Simulation summary

| Crystal | System | Functional | Remark | Result |
|---|---|---|---|---|
| MoO2Cl2 adsorbed on TiN(111), with a full layer of O in the places of the next N, and H on one O in three | coverage 1.08 per nm², intact | r2SCAN+rVV10 | an idealized termination | Bader charge on the adsorbate (net, positive for electron loss) -0.54 e; Φ(with adsorbate) − Φ(without adsorbate) 1.96 eV; modulus of the adsorbate's Hirshfeld-projected spin magnetic moment 0.70 μB |
| CH2NCH2 adsorbed on Al/Co-terminated CoAl(110) | - | rev-vdW-DF2 | - | Bader charge on the adsorbate (net) -0.84 e; ΔWF on adsorption, 0.91 nm² per adsorbate -0.52 eV; top harmonic vibrational frequency of the adsorbed species 3049 1/cm |
| Mo(CO)6 on an initially clean (100) surface of MgO | molecularly adsorbed at 0.71 per nm² | r2SCAN+rVV10 | a bond of the surface opens | Bader charge on the adsorbate (net, positive for electron loss) -0.60 e; adsorption-induced change in vacuum level, ΔE_vac 1.05 eV |
| Mo(N(CH3)2)2 adsorbed on Mo(321) | - | rev-vdW-DF2 | - | Bader charge on the adsorbate (net) -0.58 e; ΔWF on adsorption, 1.11 nm² per adsorbate -0.89 eV; top harmonic vibrational frequency of the adsorbed species 2975 1/cm |
| CH3CH(O)CH2NCH2 adsorbed on δ-Ni2Si(100) (b < a < c setting) with Ni termination | - | rev-vdW-DF2 | - | Bader charge on the adsorbate (net) -0.74 e; ΔWF on adsorption, 1.05 nm² per adsorbate -1.26 eV; top harmonic vibrational frequency of the adsorbed species 3102 1/cm |
| CCCH2CH2CCCH2CH ring adsorbed on Rh(211) | - | rev-vdW-DF2 | - | Bader charge on the adsorbate (net) -0.64 e; ΔWF on adsorption, 1.07 nm² per adsorbate -0.66 eV; top harmonic vibrational frequency of the adsorbed species 2984 1/cm |
| Ru(EtCp)2 adsorbed on amorphous Si3N4 with 4.3 NH2 and 4.3 NH per nm² | molecularly adsorbed at 0.86 per nm² | r2SCAN+rVV10 | one small patch, and a learned potential made the glass; the surface is metastable, as it has a lower form | Bader charge on the adsorbate (net, positive for electron loss) -0.02 e; adsorption-induced change in vacuum level, ΔE_vac 0.08 eV |
| hexafluoroacetylacetone (enol) adsorbed on fluorinated monoclinic HfO2(001), with 7.6 bridging F per nm² | molecularly adsorbed at 0.95 per nm² | r2SCAN+rVV10 | one of several forms of this termination; the surface is metastable, as it has a lower form; at best metastable, as a reacted form is lower in r2SCAN+rVV10 | Bader charge on the adsorbate (net, positive for electron loss) -0.18 e; adsorption-induced change in vacuum level, ΔE_vac -0.13 eV |
| C2H6 adsorbed on Si(100)-(2×1), with one F on each dimer atom | coverage 0.85 per nm², intact | r2SCAN+rVV10 | - | Bader charge on the adsorbate (net, positive for electron loss) 0.02 e; adsorption-induced change in vacuum level, ΔE_vac -0.16 eV |
| Al(CH3)2Cl2 adsorbed on the Al-terminated RuAl(100) surface | - | rev-vdW-DF2 | - | Bader charge on the adsorbate (net) -1.24 e; ΔWF on adsorption, 1.07 nm² per adsorbate 0.38 eV; top harmonic vibrational frequency of the adsorbed species 3013 1/cm |
| AlEt2Cl adsorbed on bare Cu(111) | molecularly adsorbed at 1.14 per nm² | r2SCAN+rVV10 | - | Bader charge on the adsorbate (net, positive for electron loss) 0.04 e; Φ(with adsorbate) − Φ(without adsorbate) -0.27 eV |
| AlMe3 adsorbed on Ru(0001), with a quarter layer of O in hcp hollows (2×2) | molecularly adsorbed at 0.99 per nm² | r2SCAN+rVV10 | partly dissociated, with a bond stretched by over 18%; at best metastable, as a reacted form is lower in r2SCAN+rVV10 | Bader charge on the adsorbate (net, positive for electron loss) 0.75 e; Φ(with adsorbate) − Φ(without adsorbate) -0.69 eV |